Computed values

YSrIO₆ (P3̄1c) was studied in r2SCAN meta-GGA, where its hole mass (in the ab plane) equals 5.3 m_e and its hole mass (along c) equals 11 m_e.
Within r2SCAN+rVV10, PuAuBaTe₃ (Cmcm) is found to have an electron mass (along c) of 4.5 m_e, an electron mass (along a) of 7.8 m_e and an electron mass (along b) of 13 m_e.
Within r2SCAN meta-GGA, Ca2Zn6Ge3 (P-62m) is found to have a width of hyperbolic range of 0.11 eV and a mean interband ε2 from 800 to 2500 nm of 16.
LiGe₃P₃ (Pmc2₁) was studied in r2SCAN shifted to the HSE06 gap, where its refractive index at 589 nm (along a) equals 3.70, its refractive index at 589 nm (along b) equals 3.94 and its refractive index at 589 nm (along c) equals 3.72.
Within HSE06 hybrid DFT, UBiCaO₂ (I4mm) is found to have a theoretical band gap of 0.0 eV.
Within r2SCAN meta-GGA, CsCr5S8 (C2/m) is found to have a mean Bader charge (Cs) of 0.83 e, a mean Bader charge (Cr) of 1.40 e and a mean Bader charge (S) of -0.98 e.
Al₂CoNb₆ (P6̄2m) was studied in r2SCAN meta-GGA, where its volume equals 17 Å³/atom.
Within r2SCAN meta-GGA, Pt₈Ba₂P (Amm2) is found to have an interband ε2 (0.5 eV) of 61, an interband ε2 (0.75 eV) of 46, an interband ε2 (1 eV) of 41, an interband ε2 (1.25 eV) of 33, an interband ε2 (1.5 eV) of 25 and an interband ε2 (2 eV) of 23.
RhNiCoTi (Pmmm) was studied in r2SCAN meta-GGA, where its colour CIELAB (L*) equals 85, its colour CIELAB (a*) equals -1, its colour CIELAB (b*) equals -1 and its colour CIELAB (C*) equals 1.
Within r2SCAN+rVV10, Sn₃MgTe₄ (P4/mmm) is found to have a colour CIELAB (L*) of 82, a colour CIELAB (a*) of 11, a colour CIELAB (b*) of 0.00 and a colour CIELAB (C*) of 11.
Within r2SCAN+rVV10, In₂TlKTe₄ (I422) is found to have a distance to the next valence band of 0.16 eV.
NiZrHfAs (P2₁/m) was studied in r2SCAN meta-GGA, where its formation energy equals -0.9 eV/atom.